Q: What does r²SCAN+rVV10 give for Tl2NbBr6 (space group P2_1/c)?
A: The calculated bandgap energy is 0.2 eV.

Q: What does GW (G₀W₀@r²SCAN) give for CsNiPO4·6H2O (space group F-43m)?
A: The calculated bandgap energy is 7.0 eV.

Q: What does r²SCAN+rVV10 give for LiYUS4 (space group Imma)?
A: The calculated bandgap energy is 0.0 eV.

Q: What does HSE06 hybrid DFT give for Na3Sr2UTe6 (space group C2/m)?
A: The calculated bandgap energy is 1.4 eV.

Q: What does HSE06 hybrid DFT give for BaLaAgS3 (space group C2/m)?
A: The calculated bandgap energy is 2.0 eV.

Task: estimate the r²SCAN+rVV10 result for C7H13N3O5 (space group P2_1).
Answer: calculated bandgap energy 4.3 eV

Q: What does HSE06 hybrid DFT give for KNa2PuBr6 (space group R3)?
A: The calculated bandgap energy is 3.5 eV.

Q: What does r2SCAN meta-GGA give for BaAg2SiO4 (space group I-42m)?
A: The calculated bandgap energy is 1.1 eV.

Q: What does HSE06 hybrid DFT give for TiTaSbO6 (space group P-1)?
A: The calculated bandgap energy is 3.7 eV.

Q: What does r2SCAN meta-GGA give for NbNi9In2 (space group P4/mmm)?
A: The calculated bandgap energy is 0.0 eV.

Q: What does HSE06 hybrid DFT give for C28H26Mn2N4O10 (space group P-1)?
A: The calculated bandgap energy is 2.7 eV.

Task: estimate the HSE06 hybrid DFT result for GdAgSn (space group P6_3mc).
Answer: calculated bandgap energy 0.0 eV

Task: estimate the HSE06 hybrid DFT result for Pu2SeS2 (space group Immm).
Answer: calculated bandgap energy 2.0 eV

Q: What does r²SCAN+U give for Li2CrP2O7 (space group P21)?
A: The calculated bandgap energy is 2.5 eV.

Task: estimate the r2SCAN meta-GGA result for SrAuScSe3 (space group Pnma).
Answer: calculated bandgap energy 0.6 eV

Task: estimate the HSE06 hybrid DFT result for SiH3F (space group P2_1/c).
Answer: calculated bandgap energy 7.2 eV